First-principles data

Compound & Space group & System & Method & Result \\
\hline
rhombohedral Cs$_{2}$CuF$_{6}$Mn & R3m & - & PBE+U & total magnetic moment per atom 0.10 Bohr magnetons per atom \\
tetragonal S$_{5}$TaV & I4mm & at 2 GPa & SevenNet-l3i5 (machine-learned potential) & average volume per atom 30.7 Å³ per atom \\
tetragonal NbO$_{6}$Sr$_{2}$Ti & I4/m & - & SevenNet-0 (machine-learned potential) & average volume per atom 12.9 Å³ per atom \\
CuAu-ordered GaSb$_{0.5}$As$_{0.5}$ & - & +0.8% biaxial strain in the (110) plane & SCAN & strain energy per atom 1.329 meV per atom; mean in-plane normal stress in the tension-positive convention 0.901 GPa \\